Simulation summary

Task: estimate the SCAN result for Sc₂In₂GaN₅ (space group No. 160) (at a pressure of 5 GPa) (remark: doubtful).
Answer: mh* (harmonic average over directions) 0.461 m₀

Q: What does r2SCAN+D3(BJ)+SOC give for C₅H₇F₂N₅ (space group No. 62)?
A: The mh* (harmonic average over directions) is 2.769 m₀.

Q: What does rVV10 give for C2N2Te3 (space group Pnma) (+3.6% biaxial strain in the (100) plane) (remark: doubtful)?
A: The mh* (harmonic average over directions) is 1.404 m₀.

Task: estimate the DFT-PBEsol result for Zn2SnGeO6 (space group R3).
Answer: mh* (harmonic average over directions) 2.662 m₀

Q: What does DFT-PBEsol give for lithium potassium molybdate (space group No. 82) (remark: doubtful)?
A: The mh* (harmonic average over directions) is 5.419 m₀.

Q: What does rVV10 give for C₆H₆O₄ (space group No. 4) (at a pressure of 4 GPa)?
A: The mh* (harmonic average over directions) is 2.437 m₀.

Q: What does TASK give for Mg2CdI6 (space group C2/m) (remark: doubtful)?
A: The mh* (harmonic average over directions) is 0.840 m₀.

Task: estimate the EV93 result for Lu₂Bi₄O₉ (space group No. 5) (at the lattice parameters of La₂Bi₄O₉) (remark: doubtful).
Answer: mh* (harmonic average over directions) 3.036 m₀

Q: What does DFT (r2SCAN) give for TlGaF₆ (space group No. 148) (remark: doubtful)?
A: The mh* (harmonic average over directions) is 2.788 m₀.

Task: estimate the DFT-PBEsol result for CsIrS₂ (space group No. 160).
Answer: mh* (harmonic average over directions) 0.874 m₀, shear modulus (VRH average) 41.93 GPa, Hill Young's modulus EH 106.6 GPa, elastic stiffness constant C11 164.2 GPa and elastic stiffness constant C12 57.48 GPa

Task: estimate the DFT-PBEsol result for ordered Sc₀.₇₅In₀.₂₅N (space group No. 15) (+3% biaxial strain parallel to (001)).
Answer: mh* (harmonic average over directions) 0.489 m₀, E_strained − E_unstrained 27.37 meV atom⁻¹ and mean in-plane normal stress in the tension-positive convention 12.29 GPa

Q: What does TPSS give for TiGe2O6 (space group P-31m)?
A: The mh* (harmonic average over directions) is 1.002 m₀.

Q: What does DFT-PBEsol give for brownmillerite dicalcium aluminate (remark: doubtful)?
A: The mh* (harmonic average over directions) is 1.281 m₀.

Task: estimate the N12 result for C₄H₆N₄O₃S₂ (space group No. 2) (at a pressure of 2 GPa) (remark: doubtful).
Answer: mh* (harmonic average over directions) 5.476 m₀

Q: What does DFT (r2SCAN) give for LiBrF₆ (space group No. 166)?
A: The mh* (harmonic average over directions) is 3.726 m₀.

Task: estimate the mBEEF result for Lu₂MoWN₆ (space group No. 146).
Answer: mh* (harmonic average over directions) 0.930 m₀ and median optical transition energy E_med 4.016 eV

Task: estimate the DFT-PBEsol result for LiBGeS4 (space group C2) (remark: doubtful).
Answer: mh* (harmonic average over directions) 0.741 m₀

Task: estimate the DFT (r2SCAN) result for BeZnSe₂ (space group No. 8).
Answer: mh* (harmonic average over directions) 0.377 m₀

Task: estimate the WC result for NaLiGeTeO₆ (space group No. 146) (at the lattice parameters of NaLiTiTeO₆).
Answer: mh* (harmonic average over directions) 4.635 m₀

Q: What does r2SCAN+D3(BJ) give for InAlS₂Se (space group No. 36) (+3% (010) biaxial strain, out-of-plane dimension fixed)?
A: The mh* (harmonic average over directions) is 0.905 m₀, the E_strained − E_unstrained is 17.58 meV atom⁻¹ and the mean in-plane normal stress in the tension-positive convention is 3.837 GPa.

Task: estimate the DFT (r2SCAN) result for CsRbAs₂O₅ (space group No. 1).
Answer: mh* (harmonic average over directions) 3.873 m₀

Q: What does DFT (r2SCAN) give for α-rhombohedral boron (under uniaxial strain of +0.8% in the [11-20] direction)?
A: The mh* (harmonic average over directions) is 0.278 m₀, the E_strained − E_unstrained is 0.565 meV atom⁻¹ and the tension-positive uniaxial stress is 3.262 GPa.
Experiment gives unstrained B (β-rhombohedral, R-3m) a hole mass of 1.8 m_e.

Q: What does rev-vdW-DF2 give for NbOBrI₂ (space group No. 12) (+1% biaxial strain parallel to (010))?
A: The mh* (harmonic average over directions) is 1.175 m₀, the E_strained − E_unstrained is 0.453 meV atom⁻¹ and the mean in-plane normal stress in the tension-positive convention is 0.321 GPa.

Q: What does r2SCAN+D3(BJ) give for SnGeS₂Se₂ (space group No. 8) (+1% biaxial strain parallel to (100))?
A: The mh* (harmonic average over directions) is 0.581 m₀, the E_strained − E_unstrained is 2.175 meV atom⁻¹ and the mean in-plane normal stress in the tension-positive convention is 1.565 GPa.

Q: What does AM05+U give for LiCaBN₂ (space group No. 119) (remark: doubtful)?
A: The mh* (harmonic average over directions) is 3.196 m₀.

Task: estimate the DFT-PBEsol result for PbSrTi₂O₆ (space group No. 123) (at a pressure of 6 GPa) (remark: doubtful).
Answer: mh* (harmonic average over directions) 1.351 m₀

Q: What does mBJ give for InBiNb₂O₈ (space group No. 82)?
A: The mh* (harmonic average over directions) is 1.549 m₀.

Q: What does N12 give for Pb5CdSn2Se8 (space group Cm)?
A: The mh* (harmonic average over directions) is 0.262 m₀.

Q: What does DFT (r2SCAN) give for HgMg₄Se₂Te₃ (space group No. 160) (+1.6% [11-20] uniaxial strain, lateral dimensions fixed)?
A: The mh* (harmonic average over directions) is 0.291 m₀, the E_strained − E_unstrained is 1.595 meV atom⁻¹ and the tension-positive uniaxial stress is 1.034 GPa.

Q: What does TASK give for Ga₂S₂Te (space group No. 109) (under uniaxial strain of +0.5% in the [100] direction)?
A: The mh* (harmonic average over directions) is 1.948 m₀.

Q: What does DFT-PBEsol give for Lu₂CN₂O₂ (space group No. 164)?
A: The mh* (harmonic average over directions) is 2.093 m₀, the shear modulus (VRH average) is 30.87 GPa, the Hill Young's modulus EH is 86.20 GPa, the elastic stiffness constant C11 is 197.8 GPa and the elastic stiffness constant C12 is 102.0 GPa.

Q: What does rVV10 give for C₆N₆O₃ (space group No. 4) (at a pressure of 2 GPa) (remark: doubtful)?
A: The mh* (harmonic average over directions) is 3.938 m₀.